According to LDA, Sn₂S₃Se (Imm2) (-2.4% strain applied along the [100] axis) has a computed energy gap of 0.4 eV.
At the GGA-PBE level, ZrAs (P6₃/mmc) (initial structure: NiAs type) shows a computed energy gap of 0.0 eV.
At the HSE06@PBE level, Ga₆As₃PSb₂ (P1) shows a computed energy gap of 0.9 eV.
According to PBEsol+D3(BJ), Na3AsS4 (P-421c) (at 3 GPa) has a computed energy gap of 1.1 eV.
At the GGA-PBEsol level, MgCdZn2Te4 (Pm) shows a computed energy gap of 1.0 eV.
At the GGA-PBEsol level, a two-dimensional crystal of PbS shows a computed energy gap of 1.5 eV.
At the GW (G0W0@PBE) level, SnHfS₂Se₂ (P3m1) (-0.75% strain applied along the [11-20] axis) shows a computed energy gap of 1.3 eV.
At the GGA-PBE level, Cd2HgZnS4 (P3m1) (P3m1 order with 30% unlike pairs) shows a computed energy gap of 0.7 eV.
According to HSEsol, InAl3Sb4 (R3m) (on the lattice of InGa3Sb4) has a computed energy gap of 1.4 eV.
According to rVV10, SnPbBr4 (P2/m) (+5.4% shear strain between [010] and [001]) has a computed energy gap of 1.8 eV.
At the GW (G0W0@PBEsol) level, TaSbO5 (Pm) (+3.6% uniaxial strain along [010]) shows a computed energy gap of 2.0 eV.
At the LDA level, GaAlSc₄N₆ (P4/nmm) (-1.5% isotropic strain within the (100) plane) (remark: doubtful: the gap is so narrow that the bands may be crossed or inverted) shows a computed energy gap of 0.0 eV.
According to GGA-PBE, Al₂Sc₂YN₅ (R3m) (under an applied pressure of 3 GPa) has a computed energy gap of 0.3 eV.
According to GW (G0W0@PBE), Ge2STe (Cm) has a computed energy gap of 0.8 eV.
According to GW (G0W0@PBE), cubic LiI has a computed energy gap of 6.0 eV. In experiments on it, the band gap is 6.0 eV.
At the GLLB-SC level, Ga₂YN₃ (Cm) (under an applied pressure of 7.5 GPa) shows a computed energy gap of 2.7 eV.